- Ca₂SnO₄ (space group Pnma): r²SCAN density 4.012 g/cm³, mean distance to the nearest neighbour 2.062 Å, lattice constant a 11.53 Å, lattice constant b 6.803 Å, lattice constant c 5.546 Å, mean distance from the Sn site to its 4 nearest neighbours 1.965 Å
- NbAg (space group P4/nmm): r²SCAN density 9.478 g/cm³, mean distance to the nearest neighbour 2.788 Å, lattice constant a 2.788 Å, lattice constant c 9.049 Å, mean distance from the Nb site to its 12 nearest neighbours 2.941 Å
- ordered Mg₀.₅Hg₀.₂₅Zn₀.₂₅Se (space group P3m1): r²SCAN density 5.004 g/cm³, mean distance to the nearest neighbour 2.545 Å, lattice constant a 4.191 Å, lattice constant c 13.75 Å, mean distance from the Se site to its 4 nearest neighbours 2.573 Å
- InAl₅Sb₆ (space group P3m1): r²SCAN density 4.468 g/cm³, mean distance to the nearest neighbour 2.690 Å, lattice constant a 4.396 Å, lattice constant c 21.77 Å, mean distance from the Sb site to its first shell of neighbours 2.697 Å
- Sn4SeS3 (space group Cm): r²SCAN+rVV10 density 5.404 g/cm³, mean distance to the nearest neighbour 2.652 Å, lattice constant a 8.674 Å, lattice constant b 8.087 Å, lattice constant c 6.193 Å, β of the conventional cell 113.1 °
- ZnTe (space group P3̄m1): r²SCAN+D3(BJ) density 5.694 g/cm³, mean distance to the nearest neighbour 2.643 Å, lattice constant a 4.266 Å, mean distance from the Zn site to its 7 nearest neighbours 2.842 Å; vs experiment: ZnTe (F-43m): density = 5.54 g/cm³ (286 K)
- TaMo₂N₃ (space group R32): r²SCAN density 11.12 g/cm³, mean distance to the nearest neighbour 2.188 Å, lattice constant a 5.015 Å, lattice constant c 8.531 Å, mean distance from the Mo site to its 6 nearest neighbours 2.199 Å
- Ga₂AlP₂N (space group Imm2): PBEsol density 4.058 g/cm³, mean distance to the nearest neighbour 2.095 Å, lattice constant a 3.586 Å, lattice constant b 10.94 Å, lattice constant c 5.057 Å, mean distance from the N site to its 4 nearest neighbours 1.993 Å
- SrAg₂SiS₃Se (space group P1): r²SCAN density 4.615 g/cm³, mean distance to the nearest neighbour 2.370 Å, lattice constant a 6.167 Å, lattice constant b 6.189 Å, lattice constant c 6.190 Å, mean distance from the Sr site to its 8 nearest neighbours 3.245 Å
- MgHf₂In (space group C2/m): r²SCAN density 9.701 g/cm³, mean distance from Hf to its 12 nearest neighbours 3.108 Å
- HfTiCN (space group P6̄m2): r²SCAN density 9.529 g/cm³, mean distance to the nearest neighbour 2.196 Å, lattice constant a 3.095 Å, lattice constant c 10.60 Å, mean distance from the Ti site to its 6 nearest neighbours 2.184 Å
- Li₂SrS₂ (space group P3̄m1): r²SCAN density 2.700 g/cm³, mean distance to the nearest neighbour 2.550 Å, lattice constant a 4.142 Å, lattice constant c 6.855 Å, mean distance from the S site to its 4 nearest neighbours 2.508 Å
- Na2FeO2 (space group P-3m1): PBEsol (remark: not the ground state) density 3.130 g/cm³, mean distance to the nearest neighbour 2.167 Å, lattice constant a 3.086 Å, lattice constant c 8.608 Å, mean distance from the Fe site to its 6 nearest neighbours 2.103 Å
- Cs₂MgI₃Cl (space group Immm): r²SCAN density 3.995 g/cm³, mean distance to the nearest neighbour 3.082 Å, lattice constant a 5.116 Å, lattice constant b 5.941 Å, lattice constant c 19.32 Å, mean distance from the Mg site to its 2 nearest neighbours 2.558 Å
- AgLaO₂ (space group P6₃/mmc): r²SCAN density 7.215 g/cm³, mean distance to the nearest neighbour 2.480 Å, lattice constant a 3.689 Å, lattice constant c 10.89 Å, mean distance from the Ag site to its 6 nearest neighbours 2.638 Å
- ScCuS₂ (space group P3m1): HSE06 density 3.893 g/cm³, mean distance to the nearest neighbour 2.361 Å, lattice constant a 3.742 Å, lattice constant c 6.074 Å, mean distance from the Sc site to its 6 nearest neighbours 2.593 Å; vs experiment: a = 3.733, c = 6.098 Å (trigonal, single crystal)
- PtCu2 (space group I4/mmm): r²SCAN density 13.99 g/cm³, mean distance to the nearest neighbour 2.516 Å, lattice constant a 2.798 Å, lattice constant c 9.774 Å, mean distance from the Pt site to its 14 nearest neighbours 2.746 Å
- NaInF2Cl2 (space group P4/mmm): HSE06 density 2.946 g/cm³, mean distance to the nearest neighbour 2.417 Å, lattice constant a 4.145 Å, lattice constant c 8.094 Å, mean distance from the Na site to its 8 nearest neighbours 3.323 Å
- Ti4AlN2S (space group P-6m2): r²SCAN density 4.576 g/cm³, mean distance to the nearest neighbour 2.234 Å, lattice constant a 3.078 Å, lattice constant c 12.32 Å, mean distance from the N site to its 6 nearest neighbours 2.100 Å
- BeZnGeTe₄ (space group I4̄): HSE06 density 5.440 g/cm³, mean distance to the nearest neighbour 2.507 Å, lattice constant a 5.909 Å, lattice constant c 11.50 Å, mean distance from the Zn site to its 4 nearest neighbours 2.675 Å
- Rb₂PdSe₂ (space group Immm): r²SCAN density 4.876 g/cm³, mean distance to the nearest neighbour 2.906 Å, lattice constant a 3.807 Å, lattice constant b 7.666 Å, lattice constant c 10.16 Å, mean distance from the Se site to its 2 nearest neighbours 2.506 Å
- Ga4Cd (space group C2/m): PBEsol density 6.617 g/cm³, mean distance to the nearest neighbour 2.648 Å, lattice constant a 8.124 Å, lattice constant b 4.162 Å, lattice constant c 6.008 Å, β of the conventional cell 104.8 °
- LaSn3P4 (space group Pm-3m): r²SCAN density 5.451 g/cm³, mean distance to the nearest neighbour 2.867 Å, lattice constant a 5.734 Å, mean distance from Sn to its 6 nearest neighbours 2.867 Å, mean distance from La to its 6 nearest neighbours 2.867 Å
- Ba2Ir2RhAuB4 (space group C222): r²SCAN density 9.358 g/cm³, mean distance to the nearest neighbour 2.349 Å, lattice constant a 5.487 Å, lattice constant b 11.82 Å, lattice constant c 5.485 Å, mean distance from the Au site to its 4 nearest neighbours 2.258 Å
- AgAuCuSbTe4 (space group P222): r²SCAN density 7.602 g/cm³, mean distance to the nearest neighbour 2.740 Å, lattice constant a 5.926 Å, lattice constant b 5.974 Å, lattice constant c 6.174 Å, mean distance from the Sb site to its 10 nearest neighbours 3.020 Å
- Au₉InSb₂ (space group P3̄m1): r²SCAN density 15.37 g/cm³, mean distance to the nearest neighbour 2.925 Å, lattice constant a 6.093 Å, lattice constant c 7.162 Å, mean distance from the Au site to its 12 nearest neighbours 3.006 Å
- ordered Ba₀.₂₅Sr₀.₇₅Al₂ (space group P3m1): r²SCAN density 3.521 g/cm³, mean distance to the nearest neighbour 3.086 Å, lattice constant a 5.929 Å, lattice constant c 9.544 Å, mean distance from the Sr site to its 16 nearest neighbours 3.493 Å
- Bi₂GeSb₂Te₇ (space group P3̄m1): r²SCAN+rVV10 density 6.907 g/cm³, mean distance to the nearest neighbour 3.030 Å, lattice constant a 4.315 Å, mean distance from the Bi site to its 6 nearest neighbours 3.153 Å
- Ba2CuO3 (space group Immm): r²SCAN density 6.278 g/cm³, mean distance to the nearest neighbour 2.200 Å, lattice constant a 3.798 Å, lattice constant b 4.116 Å, mean distance from the Ba site to its 7 nearest neighbours 2.755 Å
- HfPt₂Ni (space group I4/mmm): r²SCAN density 17.21 g/cm³, mean distance to the nearest neighbour 2.773 Å, lattice constant a 3.922 Å, lattice constant c 7.870 Å, mean distance from the Hf site to its 12 nearest neighbours 2.776 Å
- La3Tl3S3Te2Se (space group Cm): HSE06 density 6.114 g/cm³, mean distance to the nearest neighbour 3.050 Å, lattice constant a 7.658 Å, lattice constant b 13.27 Å, lattice constant c 8.219 Å, β of the conventional cell 108.2 °
- In₆P₅As (space group Pmm2): r²SCAN density 4.854 g/cm³, mean distance to the nearest neighbour 2.564 Å, lattice constant a 4.201 Å, lattice constant b 12.61 Å, lattice constant c 5.934 Å, mean distance from the In site to its 4 nearest neighbours 2.572 Å